formula; symmetry; system; theory; result
Al2AsP; P3m1; (11-20) surface, 5.9 Å film; LDA; specific surface energy 0.95 J m-2
MgSrSeTe; R3m, no. 160; neutral missing Te atom (V_{Te}), supercell of 28 atoms; HSE06@PBE; "theoretical largest E_g near the Fermi energy 2.175 eV; theoretical ε(lowest unoccupied) − ε(highest occupied) 2.175 eV"